First-principles data

When a Ga atom (bonded to 4 O; 3.15 Å from the defect) at an O vacancy holding one H (charge -1; as H on metal; the missing O was bonded to 3 In; nearest metals In at 2.0 Å, In at 2.2 Å, In at 2.3 Å, Ga at 3.2 Å and Zn at 3.6 Å) in a-InGaZnO₄ at a low density of 4.75 g/cm³ is calculated with DFT-r2SCAN (remark: not checked against measurements; a learned potential made the glass; it may ionize in a larger cell; metals trap two of the electrons, and in HSE06 such forms are almost never as stable as charge +1; without the cell's charged background, about 0.2 eV higher per unit of positive charge; with the core hole its sign may differ), the Ga 1s XPS binding energy shift (initial-state approximation) referenced to the mean of all Ga sites in the defect-free film is -0.22 eV and the Ga 1s binding energy shift in the initial-state approximation, relative to the same atom without the defect is -0.09 eV.
We ran optB88-vdW//r2SCAN+rVV10 on Mo(CO)6 adsorbed on a full inhibitor layer of 2,2,6,6-tetramethyl-3,5-heptanedione (enol) (bound by Hthd + OH* → C11H19O2* + H2O; 1.4 per nm²), less one molecule per cell, on amorphous SiO2 with 4.1 OH per nm² (1.45 nm² cell) (remark: not checked against measurements; one patch of a glass that a learned potential made; the slab has a lower form) and found that its energy of molecular adsorption, with negative values meaning bound is -1.05 eV.